Calculated properties

| Crystal | Space group | System | Theory | Remark | Result |
|---|---|---|---|---|---|
| MgZnO2 (Pmc21) with Ce on 6.25% of the Mg sites (1.3×10²¹ cm⁻³) | - | ordered alloy, periodic array of neutral dopants, at the undoped r2SCAN lattice, no spin-orbit coupling | TASK on r2SCAN geometries | the same calculation in HSE06 missed its lab check | optical effective mass along a (undoped host with as many electrons in rigid bands) 0.502 m_e; optical effective mass along b (undoped host with as many electrons in rigid bands) 0.531 m_e; optical effective mass along c (undoped host with as many electrons in rigid bands) 0.513 m_e |
| amorphous Ga-Zn-O with Ga:Zn = 1:1 | - | O atom (bonded to 1 Ga and 3 Zn; 3.24 Å from the defect) at an O vacancy holding one H (charge +1; as H on metal; the missing O was bonded to 2 Ga and 1 Zn; nearest metals Ga at 1.6 Å, Ga at 2.0 Å, Zn at 2.5 Å, Zn at 3.1 Å and Zn at 3.3 Å) | r²SCAN | such values missed their lab check; a learned potential made the glass | quadrupole coupling C_Q of ¹⁷O -3.97 MHz; field-gradient asymmetry η 0.53 |
| amorphous In-Ga-Zn-O (In:Ga:Zn = 1:2:1) | - | O atom (bonded to 3 In; to 3 In and 1 Zn without the defect; 3.51 Å from the defect) at an O vacancy holding one H (charge +1; as H on metal; the missing O was bonded to 2 Ga and 1 Zn; nearest metals Ga at 1.7 Å, Zn at 2.2 Å, Ga at 2.9 Å, Ga at 3.0 Å and Zn at 3.3 Å) | HSE06 on r2SCAN geometries | such values missed their lab check; a learned potential made the glass; includes a lasting rearrangement of the glass | quadrupole coupling C_Q of ¹⁷O 4.30 MHz |
| alpha-quartz GeO₂ | - | Si substitutional on Ge adjacent to a Hf substitutional on Ge (Si_Ge–Hf_Ge), charge state 0, C1 symmetry | HSE06 at r2SCAN's lattice | - | mean distance from Si to 4 O neighbours (for the defect's Si) 1.619 Å |
| reaction Ru(EtCp)2* + O* → Ru(cyclo[C(CH2CH3)CCHCHCH])(EtCp)* + OH* on Ru(10-15) precovered with 5.9 O per nm² | - | 1.69 nm² surface supercell | RPBE//rev-vdW-DF2 | the layer rearranges into a higher form than its reference, and a lower one may exist; an adsorbate's ring lies on the surface, and has nearly left its metal; an adsorbed state may be short-lived; the search may have missed a lower arrangement of the layer | activation barrier from the separately adsorbed reactants 2.19 eV |
| amorphous In-Ga oxide (In:Ga = 3:1) | - | In atom (bonded to 6 O and 1 H; to 6 O without the defect; 2.15 Å from the defect) at interstitial H (charge -1; as H on metal; nearest metals In at 1.8 Å, In at 2.1 Å, In at 2.3 Å, In at 2.8 Å and In at 3.5 Å) | r²SCAN | not checked against measurements; a learned potential made the glass; usually not the lowest form at this charge; without the cell's charged background, about 0.2 eV higher per unit of positive charge; with the core hole its sign may differ | initial-state In 1s binding-energy shift (relative to its element's mean in the defect-free film) -0.14 eV; initial-state In 1s binding-energy shift (relative to the same atom without the defect) 0.08 eV |
| CHCN(a) → CH(a) + CN(a), RuAl(110), Al/Ru termination | - | - | harmonic transition-state theory on r2SCAN+rVV10//rev-vdW-DF2 | the same calculation in rev-vdW-DF2 missed its lab check on barriers; the slab's lower magnetic state isn't used | log10 of the forward rate constant in s⁻¹ (200 °C) 8.7; log10 of the forward rate constant in s⁻¹ (300 °C) 9.5; log10 of the forward rate constant in s⁻¹ (400 °C) 10.1; log10 of the backward rate constant in s⁻¹ (300 °C, per site at unit coverages) 0.0 |
| ordered Ga₀.₇₅Al₀.₂₅P | P4̄3m | Pd substitutional on Al (Pd_Al), alloy with an ordered atomic arrangement | r²SCAN | the spin is unsure | unpaired electrons (charge +2) 1; unpaired electrons (charge -2) 1; unpaired electrons (charge -3) 0.0; local moment on the Pd atom (charge +2, in its PAW sphere) 0.22 μB; local moment on the Pd atom (charge -2, in its PAW sphere) 0.35 μB |
| ZnO | - | Pt substitutional on Zn (Pt_Zn), charge -1, spin 1/2, about Cs symmetry, nucleus: Zn with 4 O at 1.98 to 1.99 Å, 2.85 Å from the atom with the most spin, mean of 2 alike | DD-PBE0 on HSE06 geometries | the sign means little, as η is near 1 | quadrupole coupling eQVzz/h of ⁶⁷Zn 6.27 MHz |
| adsorbate-free m-ZrO₂(1̄11) | - | reaction Zr* + CH3SH(g) → Zr(SCH3)* + H* (on O) at a top Zr atom (originally bonded to 6 O), surface unit cell of 1.33 nm² | rev-vdW-DF2//r2SCAN+rVV10 | not checked against measurements | reaction energy of the ligand's uptake -1.56 eV |
| [Au(C₃H₄N₂)₂(H₂O)₂]³⁺(aq) | - | square planar, singlet, ligand bound by 2 ring N, protonated at ring N ×2; ligand, in any protonation state: imidazole | B3LYP-D4/C-PCM with 12 explicit outer waters | - | mean bond length from Au to the ligand's ring N 1.994 Å; mean bond length from Au to water 2.022 Å; number of hydrogen bonds donated to the outer waters 6; number of hydrogen bonds accepted from the outer waters 0.00 |
| alpha-Al₂O₃ | R3̄c | native O interstitial adjacent to a Ga substitutional on Al (Oᵢ–Ga_Al), charge -1, spin 1/2, about C1 symmetry, nucleus: Al with 7 O at 1.86 to 2.15 Å, 1.98 Å from the atom with the most spin, mean of 2 alike | HSE | this charge is never the stable one; the isotropic part lacks core polarization | principal ²⁷Al hyperfine value (smallest in size) -29.8 MHz; principal ²⁷Al hyperfine value (middle in size) -31.6 MHz; principal ²⁷Al hyperfine value (largest in size) -32.8 MHz |
| clean (110) facet of RuO₂ | - | ordered monolayer of the carboxylic acid C13H26O2 (R-COOH → RCOO* + H*, R = dodecyl, H* on a surface anion), Γ = 3.4 molecules nm⁻², 2/cell | r2SCAN+rVV10 on rev-vdW-DF2 geometries | not checked against measurements; r2SCAN+rVV10's magnetism here may be an artefact | work function of the uncoated surface 5.61 eV |
| Si(001)/SiO₂/Hf₀.₅Zr₀.₅O₂ stack | - | O atom (bonded to 2 Si at 1.62 to 1.69 Å with an angle of 158°; 2.4 Å from the defect's centre; 2.2 Å into the amorphous SiO2 from the SiO2/Hf0.5Zr0.5O2 interface nearest the channel's lower face) at an O vacancy (charge 0; 0.1 Å into the amorphous Hf0.5Zr0.5O2 from the SiO2/Hf0.5Zr0.5O2 interface nearest the channel's lower face) in a stack | PBEsol ΔSCF on HSE06 geometries | atoms' shifts narrowly missed their lab check; one small model of the interface | core-level O 1s binding-energy shift (relative to the same atom without the defect) -0.72 eV; initial-state part of the O 1s shift (relative to the same atom without the defect) -0.35 eV; final-state (screening) part of the O 1s shift (relative to the same atom without the defect) -0.37 eV |
| monoclinic Ga₂O₃ | - | Co substitutional on Ga (Co_Ga), Ga site with 6 O ligands, mean bond length 2.00 Å, net spin moment 2 μB when the charge is 0 and 3 μB when it is -1, metastable geometry at charge 0 | HSE | a lower electronic state was found; such energies were too low in their lab check | vertical emission energy if radiative (electron capture at charge 0) 0.80 eV; vertical photoionization energy (electron release from charge -1) 3.19 eV |
| wurtzite CdS, space group P6₃mc (No. 186), doped with In at 2.78% of the Cd sites (5.5×10^20 cm^-3) | - | ordered doping with neutral centers, lattice parameters constrained to undoped r2SCAN+rVV10 values, excluding spin-orbit coupling | TASK on r2SCAN geometries | not checked against measurements; the mass is rough, as the band is strongly mixed | band velocity relative to the undoped band's (corrected for the array's band folding, at the Fermi surface) 0.86 |
| sphalerite (ZnS) | - | P substitutional on S (P_S), spin state with total moment 0 μB for defect charge +1 and 1 μB for defect charge 0 | HSE | one vibration describes it poorly; such values missed their lab check | effective phonon energy (charge +1, along the +1/0 configuration coordinate) 32 meV; Huang Rhys factor (charge 0, from the geometry of charge +1) 110; effective phonon energy (charge 0, along the +1/0 configuration coordinate) 26 meV |
| AlRh | Pm3̄m | Mn solute, element-rich limits at μi = μi(pure element) or where a vacancy formation energy reaches zero, other compounds neglected | PBEsol on r2SCAN geometries | the same calculation in r2SCAN missed its lab check | equilibrium activation energy of diffusion by Al vacancies, from its most stable site (Rh-rich) 2.82 eV; equilibrium activation energy of diffusion by Al vacancies, from its most stable site (Al-rich) 6.47 eV |
| a 5-atom Fe cluster on monolayer 1T-PtSe2 | - | lowest heaped or upright form | r2SCAN+rVV10 | - | shortest Fe-Fe distance within the cluster 2.35 Å; shortest distance to a surface Se atom 2.40 Å; net Bader charge on the cluster 1.57 e; net Hirshfeld spin moment on the cluster 15.5 μB; adhesion energy against the free cluster frozen in this shape (positive if bound) 4.12 eV |
| single germanium adatom on a bare GaN(101̄0) surface | - | - | r2SCAN+rVV10 | a lower site may have been missed | distance to the nearest N atom (at the easiest hop's saddle) 1.90 Å; height above the clean surface's outermost atom (at the easiest hop's saddle) 1.62 Å; Bader charge (at the easiest hop's saddle) 0.51 e; magnitude of its Hirshfeld spin moment (at the easiest hop's saddle) 0.08 μB |
| originally adsorbate-free Si(111) in the (2×2) adatom/rest-atom reconstruction, with 5.2 F nm⁻² added by adsorption | - | surface unit cell of 1.53 nm² | r2SCAN+rVV10 | a rebuilt layer, which a real surface needn't reach | mean Bader charge (added F bonded to 1 Si) -0.87 e; mean F-Si bond length (added F bonded to 1 Si) 1.600 Å |
| dissociation of aqueous [Ce(C₄H₅O₆)(H₂O)₆]²⁺ into [Ce(C₄H₄O₆)(H₂O)₆]⁺ and H⁺ | - | ligand, in any protonation state: L-tartrate | r2SCAN-D4/SMD//B3LYP-D4 with 12 explicit outer waters | the same calculation in ωB97M-V/SMD missed its lab check; the method's mean absolute error on like measurements is 2.6 log units; Ce's f orbital was held fixed, which can move it by several kJ/mol | pKa at 25 °C 2.9 |
| α-cristobalite SiO₂(101) surface with 4.9 single silanol groups per nm² | - | band of the bend of OH bonded to Si (mixed with the Si-O stretch of OH bonded to Si; motion of the slab's own bonds; the higher in wavenumber of 2 such; 2 modes per cell) at the reacting site after the step Y-O-H* + HfCl4 → Y-O-HfCl3* + HCl (earlier: YCp3 binds at O-H and loses Cp as CpH, then H2O replaces the grafted group's Cp with OH, releasing CpH (twice)), 1.6 nm² supercell | r2SCAN+rVV10 | such values missed their lab check in r2SCAN+rVV10; one OH had gained or lost an atom beforehand, which the equation doesn't show; the product may have lower forms | harmonic wavenumber of the band's lowest mode 948 cm-1; harmonic wavenumber of the band's highest mode 964 cm-1; harmonic wavenumber (as seen by a field normal to the surface) 951 cm-1; harmonic wavenumber (as seen by a field parallel to the surface) 959 cm-1 |
| TaC | Fm-3m | Os migration by the vacancy mechanism, on Ta's site, paired with a vacancy of Ta | r²SCAN | - | Bader charge of Os (in the lowest state) 0.73 e; magnetic moment of Os (in the lowest state) 0 μB; relaxation volume (in the lowest state) -3.7 Å³; shortest Os-C distance (in the lowest state) 2.19 Å |
| surface-fluorinated bixbyite Y₂O₃(111) (F coverage: 3.1 atoms/nm²) | - | reaction Y(NMe2)2* + F* + HNMe2(g) → Y(NMe2)3* + HF(g) at a top Y atom (originally bonded to 3 O and 3 F), surface unit cell of 1.94 nm² | ωB97M-V//r2SCAN+rVV10 | not checked against measurements; a state may be metastable | reaction energy of the ligand's uptake 2.27 eV |
| CH₂C(C)CH₂ adsorbate on Ni₂Al₃(101̄1), Al-terminated | - | - | r2SCAN+rVV10//rev-vdW-DF2 | the same calculation in rev-vdW-DF2 missed its lab check | formation energy (against CH4(g) and H2(g)) 3.74 eV |
| solid C8H18Cl2N2Sb2 (SMILES CC(C)(C)[N]1[Sb]2([Cl])=[Sb]1([Cl])[N]2C(C)(C)C) | - | molecular crystal, space group P21/c, 12 formula units per primitive cell | rev-vdW-DF2 | the crystal's bond lengths may be wrong, to judge by measurements; the crystal's structure is less sure, from a coarse mesh | mean Sb-Cl bond length 2.649 Å; mean Sb-N bond length 2.048 Å; mean Sb-Sb bond length 3.183 Å; shortest intermolecular Sb-Cl contact 2.96 Å; shortest intermolecular C-H contact 2.38 Å; shortest intermolecular H-H contact 1.97 Å |
| otherwise clean AlAs(110) | - | reaction AsH3(g) + Cl* → AsH2* + HCl(g) (exchange with a surface group; the molecule's H atom bonds to the surface group's Cl atom, and the rest of the molecule stays on the surface) at a surface Al atom, a neighbouring As is H-terminated, 1.36 nm² supercell | HSE06-D3(BJ)//r2SCAN+rVV10 | its k-points omit Γ, so the gap may be too wide | calculated gap of the thin slab with its surface states (before the step) 2.27 eV; highest occupied level of the slab (before the step, relative to vacuum) -6.17 eV; lowest unoccupied level of the slab (before the step, relative to vacuum) -3.89 eV; calculated gap of the thin slab with its surface states (after the step, with any gaseous product gone) 2.08 eV; highest occupied level of the slab (after the step, with any gaseous product gone, relative to vacuum) -5.94 eV; lowest unoccupied level of the slab (after the step, with any gaseous product gone, relative to vacuum) -3.86 eV |
| Ir(100) slab, initially bare, with Cl surface coverage of 20.4 atoms per square nanometre | - | reaction HCl(g) → Cl(surface) + 1/2 H2(g), surface unit cell of 1.18 nm² | r2SCAN+rVV10 | this method missed its lab check; a rebuilt layer, which a real surface needn't reach; r2SCAN+rVV10's magnetism here may be an artefact | mean reaction energy (from zero up to this coverage) -0.26 eV |
| gaseous BiC4H10 in the saturated vapor over solid Bi2(Et)4 | - | molecular crystal, space group P21/c, 2 formula units per primitive cell | r2SCAN+rVV10//rev-vdW-DF2 | the same calculation in rev-vdW-DF2 missed its lab check on differences between like compounds; melting and decomposition are ignored | mole fraction (at the temperature where the vapor pressure is 1 Torr) 5e-07 |
| atomic Co adsorbed on Al/Co-terminated CoAl(110) precovered with 4.4 AlCl per nm² | - | 0.91 nm² surface supercell | rev-vdW-DF2 | - | shortest bond from adsorbate Co to surface Al 2.35 Å; shortest bond from adsorbate Co to surface Co 2.63 Å |
| TiN(100) (bare) | - | band of the Hf-Cl stretch of Cl bonded to Hf and Ti (2 modes per cell) at the reacting site after the step HfCl4 → HfCl3* + Cl*, 1.2 nm² supercell | r2SCAN+rVV10 | the product may have lower forms | mean length of the stretching bonds 2.371 Å; Cartesian force constant between the bond's two atoms (along the bond) 11.6 eV/Å² |